First-principles data

amorphous InGaZnO4 of low density (5.24 g/cm³), O atom (neighbours Ga at 1.86 Å (which has 4 O), Zn at 1.94 Å (4 O), In at 2.21 Å (6 O)), defect-free, quenched sample 5, 1 eV broadening, energy scale calibrated to ZnO's measured peak / LAK with a full core hole on r2SCAN geometries (remark: such values missed their lab check; a learned potential made the glass) / O K-edge onset energy (σ = 0.25 Mb): 531.62 eV / intensity-weighted mean energy of the O K-edge absorption (528–548 eV): 538.37 eV / O K-edge XAS peak position (1st of 4 peaks): 533.0 eV / position of the 2nd of 4 oxygen K-edge absorption peaks: 535.9 eV / energy of the 3rd of 4 absorption maxima at the oxygen K edge: 540.1 eV / energy of the 4th of 4 peaks in the oxygen K-edge X-ray absorption spectrum: 542.6 eV